[r²SCAN+rVV10] Ba2Eu2BiAsO (I4mm), 151Eu Mössbauer spectrum: isomeric shift of Eu referred to EuF3 = -9.1 mm/s, electric quadrupole interaction parameter eQV_zz for europium = -27.39 mm/s, EFG V_zz (Eu) = -21.8 ×10²¹ V/m², asymmetry parameter η of the Eu EFG tensor = 0.01
[r²SCAN] Mg14CrZn (Amm2): magnitude of the Zn quadrupole coupling constant = 3.85 MHz, highest Zn NQR frequency = 1.15 MHz